DFT results

Task: estimate the HSE06 ΔSCF on r2SCAN geometries result for an interstitial H atom (H_i) in 2H-WS2 (space group P6_3/mmc) (2H polytype, at the measured lattice, charge -1, atom: W with 6 S at 2.37 to 2.71 Å, 4.2 Å from the defect) (remark: such values missed their lab check, which had only other elements).
Answer: core-level W 4f binding-energy shift (relative to the perfect crystal) -1.17 eV

Q: What does HSE06 ΔSCF on r2SCAN geometries give for a Cl substitutional on Se (ClSe) in 2H-WSe2 (space group P6_3/mmc) (2H polytype, at the measured lattice, charge +1, atom: W with 1 Cl at 2.47 Å and 5 Se at 2.51 to 2.53 Å, 2.5 Å from the defect) (remark: such values missed their lab check, which had only other elements)?
A: The core-level W 4f binding-energy shift (relative to the perfect crystal) is 0.66 eV.

Task: estimate the LAK ΔSCF on r2SCAN geometries result for a W atom (bonded to 1 H at 1.86 Å, 2 O at 2.16 to 2.17 Å and 6 W at 2.66 to 3.41 Å; bonded to the added H; in the electrode's outer plane that the polarization points towards) at interstitial H (0.4 Å outside the electrode's outer plane that the polarization points towards) in a stack of orthorhombic Hf0.5Zr0.5O2 sandwiched between W(001) electrodes with 6.0 additional O atoms/nm² (remark: atoms' shifts narrowly missed their lab check; one small model of the interface; the stack has a lower, rebuilt form).
Answer: core-level W 4f binding-energy shift (relative to the same atom without the defect) -0.06 eV